Computed values

r2SCAN+rVV10 predicts that tetragonal trinickel phosphide (110)/cubic TiPtSn (110) has a minimum atom–atom distance between film and substrate of 2.43 Å and an interface dipole of 0.417 eV.